We ran DFT (r2SCAN) on a (100)-oriented surface of LaPd2GaSi (P4/nmm) and found that its surface formation energy is 1.25 J/m^2.